With rev-vdW-DF2, we obtain for HSBr in P2$_1$, No. 4 a calculated E$_{gap}$ of 1.66 eV.
Calculations on WSeBr$_3$ in C2/m, No. 12 with r2SCAN+rVV10 yield a calculated E$_{gap}$ of 1.21 eV.
Calculations on MnThTe3 in Cmcm with HSE06 yield a calculated E$_{gap}$ of 0.68 eV.
With r²SCAN, we obtain for Ni$_4$AlSi in P$\bar{6}$m2, No. 187 a calculated E$_{gap}$ of 0.00 eV.